Simulation summary

| Compound | Space group | Method | Calculated band gap [eV] |
|---|---|---|---|
| orthorhombic GeO4Si | Cmmm, #65 | r²SCAN | 3.4 |